{"formula": "BiTiSiO5", "sg": "P21/c", "xc": "r²SCAN+U+rVV10", "formation energy [eV per atom]": -2.6}
{"formula": "ordered MoSe0.5S1.5", "sg": "No. 156", "xc": "r²SCAN+rVV10", "formation energy [eV per atom]": -0.9}
{"formula": "Rh9Zr2Sc5Y4B16", "sg": "No. 187", "xc": "r²SCAN", "volume [Å³ per atom]": 13}
{"formula": "WAg2Ba2Te5", "sg": "No. 2", "xc": "r²SCAN", "volume [Å³ per atom]": 34}